Computed values

H at the Sb position in AlSb (within the RTA at T = 300 K, neutral vacancy-interstitial-type complex with hydrogen off-center, concentration 1x10^20 cm^-3) was studied in r²SCAN + T-matrix and Boltzmann transport (remark: this method missed its lab check; rough, as an atom is too loosely held to be harmonic), where its 50% accumulation frequency of the lattice thermal conductivity equals 0.88 THz and its phonon mean free path ℓ at which the normalised accumulated κ is 50% equals 150 nm.

Within HSE06 (partly with r²SCAN force constants) + T-matrix and Boltzmann transport, C on N's site in wurtzite AlN (space group P63mc) (charge +5, C relaxed off the site, like an interstitial beside a vacancy, no free-carrier scattering, 1e20 defects/cm³, 300 K, relaxation-time approximation) (remark: the same calculation in r2SCAN missed its lab check on dopants that give free carriers; the defect's scattering is probably a little low; the force constants are rough) is found to have a 50% accumulation frequency of the lattice thermal conductivity of 2.4 THz and a phonon mean free path ℓ at which the normalised accumulated κ is 50% of 650 nm.